Computed values

At the HISS level, a Si dangling bond (backed by three O) with added Br near the interface of SiO2 on Si0.75Ge0.25(110) strained to Si (in the amorphous SiO2, 4.3 Å away from interface 2) (remark: one site in one model; the site was built around H, so may be tight; a lower structure may be missing; not checked against measurements) shows a defect passivation energy with a reservoir of Br2 molecules and a mid-gap Fermi level in Si0.75Ge0.25 (negative for an exothermic reaction) of -2.62 eV and a passivation energy E_pass (HBr in, 1/2 H2 out, negative = exothermic) at midgap Fermi level of Si0.75Ge0.25 of -2.05 eV.